At the r2SCAN+D3(BJ)-ATM+SOC level, In2Al4P3Sb3 (No. 156) (biaxially strained by -2% in the (11-20) plane) shows a theoretical bandgap energy of 0.00 eV.